[mBEEF] ordered Zr0.5Ti0.5TaSi (space group Cm): near-Fermi-level density of states (DOS, window half-width ≈ 0.2 eV) = 0.572 states/eV per atom
[r²SCAN] BiSr3O (space group Pm-3m): near-Fermi-level density of states (DOS, window half-width ≈ 0.2 eV) = 0.530 states/eV per atom
[GGA-PBEsol] AlCaSr2 (space group P4mm): near-Fermi-level density of states (DOS, window half-width ≈ 0.2 eV) = 1.031 states/eV per atom, average Fermi velocity = 3.142 10⁵ m/s, Hill shear modulus = 12.32 GPa, Hill-averaged Young's modulus = 30.68 GPa, elastic constant C11 = 37.22 GPa, elastic constant C12 = 9.12 GPa
[r²SCAN+D3(BJ)] AlSe (space group P6_3/mmc): near-Fermi-level density of states (DOS, window half-width ≈ 0.2 eV) = 0.309 states/eV per atom, average Fermi velocity = 7.851 10⁵ m/s, energy difference ΔE with respect to the R3m phase = 406.7 meV per atom
[SCAN+rVV10] Cu3Au-type InPt3, +2.25% uniaxial strain along [111]: near-Fermi-level density of states (DOS, window half-width ≈ 0.2 eV) = 0.658 states/eV per atom, average Fermi velocity = 4.162 10⁵ m/s, strain-induced change in total energy = 5.649 meV per atom, uniaxial stress σ (positive in tension) = 5.310 GPa
[r²SCAN] Au3Pt (space group P4/mmm), on the lattice of NiAu3: near-Fermi-level density of states (DOS, window half-width ≈ 0.2 eV) = 0.303 states/eV per atom, average Fermi velocity = 10.13 10⁵ m/s
[GGA-PBEsol] ordered Zr0.5Ti0.5NbN2 (space group Pmmm), on the lattice of ZrTiV2N4: near-Fermi-level density of states (DOS, window half-width ≈ 0.2 eV) = 0.408 states/eV per atom
[HSE] TaZrMg (space group Cmme): near-Fermi-level density of states (DOS, window half-width ≈ 0.2 eV) = 0.790 states/eV per atom
[r²SCAN] YbCo2 (space group Fd-3m), +1% biaxial strain in the (001) plane: near-Fermi-level density of states (DOS, window half-width ≈ 0.2 eV) = 1.430 states/eV per atom, spin polarization near E_F = -81.01 %, largest single-site spin moment (m_max) = 1.713 Bohr magnetons, strain-induced change in total energy = -1.493 meV per atom, mean in-plane normal stress in the tension-positive convention = -1.026 GPa
[HSE] ordered Ti0.5Zr0.5Mo2 (space group F-43m): near-Fermi-level density of states (DOS, window half-width ≈ 0.2 eV) = 0.394 states/eV per atom
[AM05] HgNa2Te2 (space group P2_1/m), on the lattice of In2HgTe2: near-Fermi-level density of states (DOS, window half-width ≈ 0.2 eV) = 0.614 states/eV per atom
[vdW-DF-C09] AlGa2LaSb4 (space group C2/m), on the lattice of InGa2AlSb4: near-Fermi-level density of states (DOS, window half-width ≈ 0.2 eV) = 0.491 states/eV per atom
[HSE12s] ScAu2Ga4 (space group R-3m): near-Fermi-level density of states (DOS, window half-width ≈ 0.2 eV) = 0.233 states/eV per atom
[HSE12s+SOC] Rh2LaAsP (space group I4mm): near-Fermi-level density of states (DOS, window half-width ≈ 0.2 eV) = 0.600 states/eV per atom
[r²SCAN] Ti2N2S (space group P-3m1), on the lattice of Hf2N2S: near-Fermi-level density of states (DOS, window half-width ≈ 0.2 eV) = 0.058 states/eV per atom
[WC] Li2LaS3 (space group P-3m1): near-Fermi-level density of states (DOS, window half-width ≈ 0.2 eV) = 0.800 states/eV per atom